crystal, symmetry, case, method, remark, result
hexagonal boron nitride, -, "C diffusing interstitially, charge state -2", RPA+ on HSE06's orbitals, this method missed its lab check, (0 0 1) in-plane migration barrier 0.94 eV
zinc-blende ZnSe, -, "Zr diffusing interstitially, charge state +2, unpaired electrons: 2", HSE06, "The search reached its limit of time before it had tried every likely hop, so a lower path is likelier than usual; If the spin changes on the way, to 0 unpaired electrons, the barrier in r2SCAN could be as low as 0.74 eV; If the spin changes on the way, to 0 unpaired electrons, the barrier in HSE06 could be as low as 0.90 eV; this method missed its lab check", migration energy for three-dimensional diffusion 1.47 eV
TiO2, I41/amd, "Sc migration by the vacancy mechanism, anatase, on Ti's site, paired with a vacancy of Ti, charge -5", r²SCAN, "The guest and the vacancy have formal charges of one sign, so they may repel, and be kept together only by the definition", energy barrier for migration within the (1 0 1̄) plane 2.34 eV; highest transition-state energy among solute hops 2.34 eV; upper bound for the barrier height of long-range 3-D migration 2.44 eV
AgAl3As2Te2, P-4m2, "Ag migration by the vacancy mechanism, charge: 1, path: the easiest", r²SCAN+rVV10 on a learned potential's paths, -, migration barrier 0.39 eV
BeO, -, "N migration by the interstitial mechanism, wurtzite, charge -3", RPA+ on HSE06's orbitals, this method missed its lab check, migration energy for three-dimensional diffusion 3.03 eV
ZnS, -, "Li migration by the interstitial mechanism, zinc-blende, charge +1", CCSD(T) embedded in RPA+, this method missed its lab check, migration energy for three-dimensional diffusion 0.61 eV
α-quartz silica, -, "Be diffusing interstitially, charge state +2", HSE06, -, migration barrier along [0 0 1] 0.50 eV
α-quartz germanium dioxide, -, "migration of the N_O–V_O pair, charge state -1", RPA+ on r²SCAN's orbitals, At the highest saddle the closed shell isn't the lowest electronic state; this method missed its lab check, migration energy for three-dimensional diffusion 3.50 eV
tetragonal strontium titanate, -, "Mn diffusing interstitially, charge state +3, unpaired electrons: 4", HSE06, -, migration barrier in all three dimensions 1.59 eV
diamond-cubic carbon, -, "Be diffusing interstitially, charge state +2", HSE06, -, migration barrier in all three dimensions 1.41 eV
ZrO2, -, "Pd migration by the interstitial mechanism, monoclinic, charge 0", RPA+ on HSE06's orbitals, this method missed its lab check, (1 0 0) in-plane migration barrier 2.47 eV
zinc-blende gallium phosphide, -, "Ge diffusing interstitially, charge state 0", r²SCAN, -, migration barrier in all three dimensions 0.90 eV
θ-alumina, -, "H diffusing interstitially, charge state +1", HSE06, -, migration barrier along [0 1 0] 0.34 eV
zinc-blende gallium arsenide, -, "Na diffusing interstitially, charge state +1", HSE06, -, migration energy for three-dimensional diffusion 1.01 eV
HfO2, -, "He migration by the interstitial mechanism, monoclinic, charge 0", HSE06, this method missed its lab check, (1 0 0) in-plane migration barrier 1.71 eV
CdTe, -, "Pt migration by the interstitial mechanism, zinc-blende, charge 0", HSE06, this method missed its lab check, migration energy for three-dimensional diffusion 0.51 eV
SiC, -, "Fe migration by the interstitial mechanism, 4H, charge 0, unpaired electrons: 2", RPA+ on r²SCAN's orbitals, this method missed its lab check, (0 0 1) in-plane migration barrier 2.13 eV
fcc nickel, -, migration of the Ga_Ni–V_Ni pair, r²SCAN, -, migration barrier in all three dimensions 1.32 eV; highest transition-state energy among solute hops 0.72 eV; diffusion activation energy 2.69 eV; monovacancy formation energy 1.52 eV; impurity-vacancy binding energy (positive for attraction) 0.15 eV
ZrSiO4, I41/amd, "Cu migration by the interstitial mechanism, zircon-type, charge +1", r²SCAN, -, migration barrier along [0 0 1] 0.04 eV; upper bound for the barrier height of long-range 3-D migration 2.30 eV
ZnTe, F-43m, "Cu migration by the vacancy mechanism, zinc-blende, on Zn's site, paired with a vacancy of Zn, charge -3", r²SCAN, "The guest and the vacancy have formal charges of one sign, so they may repel, and be kept together only by the definition", migration barrier in all three dimensions 1.22 eV; highest transition-state energy among solute hops 1.07 eV
cuprite cuprous oxide, -, "Al diffusing interstitially, charge state +1", HSE06, "The r2SCAN search in the smaller supercell gave a path whose top lies 0.6 eV above this path's highest saddle in that same cell; r2SCAN's barrier changed by +0.35 eV from the smaller supercell to the larger, so it may not be converged in the cell's size; In r2SCAN a form with the displaced host atom further from the guest, or the host further rearranged, lies up to 0.2 eV below the lowest compact form", migration barrier in all three dimensions 0.84 eV
diamond-cubic germanium, -, "W diffusing interstitially, charge state 0", RPA+ on HSE06's orbitals, "At the highest saddle the closed shell isn't the lowest electronic state; If the spin changes on the way, to 2 unpaired electrons, the barrier in r2SCAN in the smaller cell could be as low as 0.76 eV; If the spin changes on the way, to 4 unpaired electrons, the barrier in r2SCAN in the smaller cell could be as low as 0.84 eV; The program warned of gap_may_close", migration energy for three-dimensional diffusion 1.27 eV
orthorhombic disilicon dinitride oxide, -, "Hf diffusing interstitially, charge state +2, unpaired electrons: 2", r²SCAN, -, migration barrier along [0 0 1] 1.24 eV; upper-bound migration energy E_m parallel to the (1 0 0) plane 3.79 eV
bixbyite indium oxide, -, "Ni diffusing interstitially, charge state +2, unpaired electrons: 2", RPA+ on HSE06's orbitals, this method missed its lab check, migration energy for three-dimensional diffusion 1.30 eV